formula	space group	system	method	remark	result
VNb₅	#65	under 7.5 GPa	DFT-PBEsol	-	lowest optical phonon at the zone centre (negative if imaginary) 120.6 cm⁻¹
Nb3AsP2	P-6m2	-	PET-OMat-S (machine-learned potential)	-	lowest optical phonon at the zone centre (negative if imaginary) 146.8 cm⁻¹
Mg₂CdZnSe₄	#38	-	r2SCAN+D4	-	lowest optical phonon at the zone centre (negative if imaginary) 38.86 cm⁻¹; mean electronic relative permittivity 5.219; long-wavelength refractive index (mean over directions) 2.285
Mn₅Si	#65	under 2 GPa	DFT-PBEsol	-	lowest optical phonon at the zone centre (negative if imaginary) 132.5 cm⁻¹
In₃Al₃P₅As	#8	at the lattice parameters of In₃Al₃P₅Sb	PET-OMat-S (machine-learned potential)	-	lowest optical phonon at the zone centre (negative if imaginary) 59.50 cm⁻¹
Cs₂KCo₃Se₆	#12	-1.2% (100) biaxial strain	MACE-MPA-0 (machine-learned potential)	-	lowest optical phonon at the zone centre (negative if imaginary) 49.74 cm⁻¹
3R-niobium diselenide	-	-0.5% (0001) biaxial strain	GFN1-xTB (tight binding)	doubtful: it relaxed to a cell whose proportions differ from the given one's by over 8%	lowest optical phonon at the zone centre (negative if imaginary) 95.78 cm⁻¹
chalcopyrite-type zinc germanium phosphide	-	shear strain of +1.12% between the [100] and [001] directions	DFT-PBEsol	-	lowest optical phonon at the zone centre (negative if imaginary) 93.11 cm⁻¹
Mg2Si	P-62m	-	DFT-PBEsol	-	lowest optical phonon at the zone centre (negative if imaginary) 129.8 cm⁻¹
Sn₆SiC	#156	-	DFT (LDA)	-	lowest optical phonon at the zone centre (negative if imaginary) 30.12 cm⁻¹
SrHgCu₂As₂	#164	-	DFT-PBEsol	-	lowest optical phonon at the zone centre (negative if imaginary) 62.38 cm⁻¹
AlAsO4	P21	on the lattice of AlPO4	DFT-PBEsol	-	lowest optical phonon at the zone centre (negative if imaginary) -25.35 cm⁻¹